Task: estimate the r2SCAN+U result for ZnMn2F6 [Pnnm].
Answer: E_form -2.81 eV/atom

Task: estimate the r2SCAN+rVV10 result for C₁₆H₁₅BrCl₃NO₂ [P-1, no. 2].
Answer: E_form -0.16 eV/atom

Task: estimate the r²SCAN result for Ta₂PbLi₂O₇ [I4/mmm, no. 139].
Answer: E_form -2.65 eV/atom

Q: What does r²SCAN give for Zn₃Rb₄CsF₁₂ [Im-3m, no. 229]?
A: The E_form is -2.64 eV/atom.

Task: estimate the r²SCAN result for ordered Rb₀.₄Na₀.₆H [C2/m, no. 12].
Answer: E_form -0.25 eV/atom

Q: What does r²SCAN give for Pd₃CuO₆ [R3, no. 146]?
A: The E_form is -0.47 eV/atom.

Q: What does r2SCAN+U give for NiB₂O₄ (nickel metaborate) [C2/c, no. 15]?
A: The E_form is -2.26 eV/atom.

Q: What does r²SCAN give for SnPd₄Ba₂Sb₃ [P-4m2, no. 115]?
A: The E_form is -0.85 eV/atom.